We ran GGA-PBEsol on Zn incorporated on the Au sublattice (ZnAu) (site 3 of 4) in Pd-Au-Ag compound PdAu₉Ag₂ (space group P4/mmm) (substitution level 1/36) and found that its mean density of states in a window of roughly ±0.4 eV centred on E_F is 0.291 states/eV per atom.

When the Ta-Pd-Ag compound Ta₂Pd₄Ag₃ (space group C2/m) is calculated with GGA-PBEsol, the mean density of states in a window of roughly ±0.4 eV centred on E_F is 0.390 states/eV per atom.

When L12 VPd₃ is calculated with DFT-LDA, the mean density of states in a window of roughly ±0.4 eV centred on E_F is 1.031 states/eV per atom, the spin polarisation in the vicinity of the Fermi level is 68.67 % and the max. atomic spin moment m_s is 1.141 Bohr magnetons.

When Cd substituting for Zn in BaSr2Zn (space group C2/m) (1 in 8) is calculated with HSEsol, the mean density of states in a window of roughly ±0.4 eV centred on E_F is 0.840 states/eV per atom.

When Ti incorporated on the vanadium sublattice (Ti_V) in hafnium niobium vanadium carbide Hf₂Nb₂VC₅ (space group R3m) (substitution level 1/4) is calculated with HSE, the mean density of states in a window of roughly ±0.4 eV centred on E_F is 0.254 states/eV per atom.

We ran HSE on Hf incorporated on the Ti sublattice (HfTi) in zirconium titanium nitride Zr₅TiN₆ (space group P-3m1) (substitution level 1/4) and found that its mean density of states in a window of roughly ±0.4 eV centred on E_F is 0.280 states/eV per atom.

When Zn incorporated on the Ga sublattice (ZnGa) (14-fold site) in Ir-Pt-Ga compound Ir₃PtGa₄ (space group P4/mmm) (substitution level 1/16) is calculated with r²SCAN, the mean density of states in a window of roughly ±0.4 eV centred on E_F is 0.236 states/eV per atom.

When O substituting for N (site 1 of 4) in HfZr7N8 (space group P-6m2) (4.17% O) is calculated with DFT-LDA, the mean density of states in a window of roughly ±0.4 eV centred on E_F is 0.283 states/eV per atom.